Calculated properties

compound & symmetry & method & remark & n-type doping limit below the CBM [eV] \\
\hline
triclinic C₂₀H₁₀F₂N₂O₂ & P1̄ & r²SCAN+rVV10 with HSE06 band edges & - & 1.37 \\
Bi4Ti3O12 & Pc & r²SCAN with HSE06 band edges & - & 1.12 \\
SrTe2F10 & C2/c & r²SCAN+rVV10 with HSE06 band edges & only lower bounds & 2.44 \\
monoclinic YIn₃S₆ (yttrium indium sulfide) & P2₁/m & r²SCAN with HSE06 band edges & - & 0.01 \\
hexagonal AgLa₃SiSe₇ & P6₃ & r²SCAN with HSE06 band edges & - & 0.70 \\
tetragonal Cu₂SrBaSe₂F₂ & P4mm & r²SCAN with HSE06 band edges & - & 1.76 \\
monoclinic Bi₂AsS₂ & C2/m & r²SCAN+rVV10 with HSE06 band edges & - & -0.06 \\
hexagonal Ge₃Sb₂O₉ & P6₃/m & r²SCAN+rVV10 with HSE06 band edges & - & 1.26 \\
kotoite-type magnesium orthoborate & - & r²SCAN with HSE06 band edges & only lower bounds & 1.56 \\
cubic BaTaF₇ (barium tantalum fluoride) & Pa3̄ & r²SCAN with HSE06 band edges & only lower bounds & 0.39 \\
monoclinic Hf₂TiS₆ (hafnium titanium sulfide) & C2/m & r²SCAN+rVV10 with HSE06 band edges & only lower bounds & -0.45 \\
rhombohedral MgZnSe₂ (magnesium zinc selenide) & R3m & r²SCAN+rVV10 with HSE06 band edges & - & -0.29 \\
rhombohedral barium hexafluoroplumbate & R3̄ & r²SCAN with HSE06 band edges & only lower bounds & 0.96 \\
rhombohedral Sn₂Na₃ClF₆ & R3̄c & r²SCAN with HSE06 band edges & - & 1.12 \\
monoclinic Sr₅Ga₆O₁₄ (strontium gallium oxide) & P2₁/c & r²SCAN with HSE06 band edges & - & 0.53 \\
triclinic potassium orthostannate & P1̄ & r²SCAN with HSE06 band edges & only lower bounds & -0.64 \\